Calculations on Ca2Ag2Zn (space group P4/mbm, #127) with r2SCAN yield a Ca 3d projected DOS at the Fermi level (states/eV per Ca atom) of 0.50, an Ag 4d projected DOS at the Fermi level (states/eV per Ag atom) of 0.029 and a Zn 3d projected DOS at the Fermi level (states/eV per Zn atom) of 0.004.

Calculations on NiPdPtIn (space group F-43m, #216) with r2SCAN yield a V/N of 15.2 Å^3/atom.

With r2SCAN, we obtain for Hf2ZrO (space group Pnna) a ρλ product along the least favorable axis of 47.2 ×10⁻¹⁶ Ω m².

With r2SCAN, we obtain for Cs2Cd(SeO3)2 (space group R-3m) an energy separation between the two highest valence bands of 0.00 eV.

With r2SCAN, we obtain for Mg2Hf3Pt3 (space group P63/mcm, #193) a DOS at E_F with SOC of 0.51 per eV per atom and an atomization energy per atom with SOC of 5.57 eV atom⁻¹.

With r²SCAN+U, we obtain for LiFeHP2O7 (space group P-1, #2) a Fe 3d PDOS per atom integrated over occupied states of 6.2, an iron 3d band centre (filled states only, valence band top at zero) of -3.16 eV, a H 1s PDOS per atom integrated over occupied states of 0.3, a hydrogen 1s band centre (filled states only, valence band top at zero) of -9.25 eV, a P 3p PDOS per atom integrated over occupied states of 1.0 and a phosphorus 3p band centre (filled states only, valence band top at zero) of -7.05 eV.

Calculations on Zr5CuSb3 (space group P63/mcm, #193) with r2SCAN yield an unscreened free-carrier plasma energy ħω_p of 2.88 eV, a smallest principal Drude plasma energy ħω_p of 2.11 eV, a lowest bulk plasmon energy of 17.72 eV, a solar absorptance α_s (opaque) of 47 %, a T_vis of a 10 nm film of 25 % and a spectral extent of optical hyperbolicity of 0.00 eV.

With HSE06, we obtain for Ag3VSe4 (space group Pmn21, #31) a computed smallest direct band-gap energy E_g,dir of 1.28 eV and a computed E_g (with SOC) of 1.02 eV.